DFT results

[optB88-vdW//r2SCAN+rVV10] amorphous SiO2 with 4.1 OH/nm², reaction O-H* + HfCp2Cl2 → O-Hf(C5H5)2Cl* + HCl (HfCp2Cl2 = dichlorobis(cyclopentadienyl)hafnium), cell footprint 1.45 nm² (remark: r2SCAN+rVV10 missed its lab check on barriers; a lower path may exist; one patch of a glass that a learned potential made; the adsorbed and transition states count from slightly different forms of the surface; the slab has a lower form): transition-state energy relative to the adsorbed state = 1.03 eV
[ωB97M-V//ωB97X-D3(BJ)] gaseous Ti(OEt)⁺, triplet, cation of: ethoxotitanium (remark: the singlet is spin-contaminated, so the true gap is probably about twice this): electronic energy of the singlet state with respect to the triplet state = 0.35 eV